First-principles data

We ran PBEsol on ScY$_2$Ga$_2$N$_5$ in Imm2 and found that its harmonic mean of the directional hole effective masses is 2.889 m₀, its VRH shear modulus G is 35.85 GPa, its E$_{Hill}$ is 99.09 GPa, its polycrystalline Poisson's ratio ν (Hill average) is 0.382 and its v$_L$ (polycrystal) is 6.137 km s⁻¹.

When Ca3WO6 in P21/c is calculated with MS2 (remark: doubtful), the harmonic mean of the directional hole effective masses is 4.311 m₀.

When B2 CsBr (-0.8% biaxial strain in the (110) plane) is calculated with EV93 (remark: doubtful), the harmonic mean of the directional hole effective masses is 1.541 m₀.

When Hf2TiSiO8 in P2/m (at 9 GPa) is calculated with r2SCAN, the harmonic mean of the directional hole effective masses is 1.795 m₀.

We ran r2SCAN on Li$_4$Cl$_2$IBr in I$\bar{4}$ (remark: doubtful) and found that its harmonic mean of the directional hole effective masses is 2.005 m₀.

We ran TASK on BN in Fmm2 (+1.5% shear strain between [100] and [010]) and found that its harmonic mean of the directional hole effective masses is 0.915 m₀.

We ran LAK on Hf$_2$ZrGeO$_8$ in P$\bar{4}$2m (remark: doubtful) and found that its harmonic mean of the directional hole effective masses is 3.195 m₀.

We ran PBEsol on Cu$_4$Al$_2$InBS$_8$ in C2 and found that its harmonic mean of the directional hole effective masses is 0.744 m₀.